We ran r2SCAN on the (110) facet of Hf₂CO in Fd3̄m and found that its surface energy per unit area is 2.03 J/m². When K₂HfO₂(O₂) in C2/c is calculated with r2SCAN, the incompressibility is 42 GPa. When AgBe2InTe4 in I-4 is calculated with r2SCAN+rVV10, the crystal density is 5.73 g/cm^3, the signed distance to the hull of all other phases (positive above) is 22 meV atom⁻¹ and the cohesive energy is 3.32 eV/atom. We ran optB86b-vdW on BaMgSi in P4/nmm and found that its E_f is -0.46 eV/atom. We ran r2SCAN+rVV10 on GeNb₂Te₄ in P1̄ and found that its crystal density is 6.90 g/cm^3, its signed distance to the hull of all other phases (positive above) is -27 meV atom⁻¹ and its cohesive energy is 4.50 eV/atom. We ran r2SCAN on Zr4ON3 in Pm-3m and found that its incompressibility is 254 GPa. When interstitial H in GaAl3Sb3As in Pmn21 is calculated with the study of a defect in HSE06 (with r2SCAN+rVV10's lattice and size correction), the HSE06 donor ionization energy is 0.92 eV, the HSE06 acceptor ionisation energy of the defect, measured from the top of the valence band is 0.48 eV, the distance of the deepest charge transition level from the closer band edge, calculated with HSE06 is 0.48 eV and the HSE06 ΔE_form(H_i, q = +1) at the top of the valence band with the chemical potential taken from H₂ gas is 1.47 eV. When Ta₂MoO₆ in P3̄1m is calculated with r2SCAN+U, the maximum on-site magnetic moment is 1.86 μB, the μ_0M is 0.00 T and the min(E_non-FM) − E_FM is -33 meV per magnetic atom. We ran r2SCAN on Al₄O₃N₂ in Cc and found that its crystal density is 2.98 g/cm^3 and its cohesive energy is 6.05 eV/atom. When Ta₅C₃N₃ in C2/m is calculated with r2SCAN, the E_f is -0.89 eV/atom. We ran r2SCAN on the (100) facet of Pt₂GaO₆ in P4₂/mnm and found that its surface energy per unit area is 1.87 J/m². We ran r2SCAN on the (100) surface of Sr4As2O in P4/nmm and found that its surface energy per unit area is 0.59 J/m². We ran HSE06 on Rb3Al11O18 in P21/m and found that its theoretical VBM–CBM gap is 4.91 eV. When Lu₇HfV₈O₂₄ in Pm is calculated with r2SCAN, the E_f is -3.25 eV/atom. When Cu₆TeS₂ in Fd3̄m is calculated with HSE06, the theoretical lowest direct bandgap is 0.79 eV. We ran r2SCAN on the (211) surface of Zr2Si in I4/mcm and found that its surface energy per unit area is 2.07 J/m². When LuFe₂P₂ in I4/mmm is calculated with r2SCAN, the magnetic moment is 0.00 μB per atom. When the oxygen self-interstitial in Sr₄Fe₄O₁₁ in Cmmm is calculated with r2SCAN+U, the partial atomic volume of a single added O atom is -1.4 Å^3, the change in total magnetic moment of the cell on adding one O atom is 0.10 μB and the magnitude of the volume change on inserting one O atom is 1.4 Å^3. We ran r2SCAN+U on BaMgO₂ in P3₁21 and found that its theoretical VBM–CBM gap is 3.79 eV. When interstitial H in Zr2NiCuInSn in R3m is calculated with LDA (remark: may include the filling of a band), the E_bind (single H interstitial) is 0.01 eV. When Ba₄Ir₃O₁₀ in Cmce is calculated with r2SCAN, the elongation of the Wulff shape is 1.02, the flatness of the minimum-surface-energy crystal shape is 1.23, the fractional area of the dominant set of symmetry-equivalent faces on the Wulff polyhedron is 38 %, the area-averaged γ of the equilibrium crystal shape (ECS) is 0.87 J/m², the formation energy of a 5 nm nanoparticle is -1.866 eV/atom and the Wulff shape sphericity Ψ is 0.93. We ran r2SCAN on the (0001) facet of Al₄GeSe₃ in P3̄m1 and found that its work function Φ is 5.16 eV. When Rh₂ZnGa in Fm3̄m is calculated with r2SCAN, the shear elastic modulus is 96 GPa and the elastic modulus (E) is 250 GPa. When Si₉O₂N₆ in P2₁ is calculated with r2SCAN, the incompressibility is 141 GPa. We ran r2SCAN+rVV10 on the (111) facet of Ca₂Ru₂O₇ in Fd3̄m (remark: may be polar) and found that its surface energy per unit area is 1.41 J/m². When BaSrSi2N4 in Cmc21 is calculated with r2SCAN+rVV10, the magnetic moment is 0.00 μB per atom. We ran r2SCAN on Zn₄In₅Ga₃S₁₆ in R3̄m and found that its incompressibility is 82 GPa. When Li2TiN2 in I41/acd is calculated with HSE06, the theoretical lowest direct bandgap is 2.70 eV. When a substitutional copper impurity at the zinc site in Zn₂AlVN₄ in Pc is calculated with the study of a defect (r2SCAN, against HSE06's band edges), the defect formation energy at mid-gap under the most favorable growth conditions is 2.32 eV. When the (310) facet of ScHfOs₂ in Fm3̄m is calculated with r2SCAN, the work function Φ is 3.73 eV. When KAcMnWO₆ in R3 is calculated with r2SCAN, the theoretical VBM–CBM gap is 1.50 eV. We ran r2SCAN on Tc3Co in Pmmn and found that its atomic volume is 13.2 Å³ per atom.